Simulation summary

DFT-r2SCAN gives CuAgCdSnS₄ (No. 82) a density ρ of 4.836 g/cc, a ⟨d_NN⟩ of 2.377 Å, an a-axis lattice constant of 5.720 Å, a length of lattice vector c of 11.14 Å, a mean nearest-neighbour (NN) distance of copper for a coordination number of 4 of 2.295 Å and a mean nearest-neighbour (NN) distance of silver for a coordination number of 4 of 2.547 Å.

DFT-r2SCAN predicts that Pd₂In₃ (No. 164) ([112̄0] axis strained uniaxially by +1%) has a density ρ of 9.236 g/cc, a ⟨d_NN⟩ of 2.750 Å, a distance from indium to the closest atom in its first coordination shell of 2.750 Å, a largest In–ligand distance in the first coordination shell of 3.304 Å and a ⟨ε_⊥⟩ of -0.327 %.

DFT-PBEsol gives Mg₃HfZr₅ (No. 8) a density ρ of 5.783 g/cc, a ⟨d_NN⟩ of 3.085 Å, an a-axis lattice constant of 5.515 Å, a b-axis length of 9.570 Å, a length of lattice vector c of 7.916 Å and an angle between the a and c axes of the conventional cell of 103.5 degrees.

DFT-r2SCAN predicts that Ag₂SCl₆ (No. 12) has a density ρ of 3.675 g/cc, a ⟨d_NN⟩ of 2.385 Å, an a-axis lattice constant of 11.22 Å, a b-axis length of 6.850 Å, a length of lattice vector c of 6.353 Å and an angle between the a and c axes of the conventional cell of 121.5 degrees.